DFT results

compound	symmetry	functional	result
Sb₂S₅	C2/m	PBEsol	electronic density of states near the Fermi level (within about 0.2 eV) 0.293 states/eV per atom
TaWAl₆ intermetallic	P4/mmm	vdW-DF-cx	cell volume per atom 15 Å³ per atom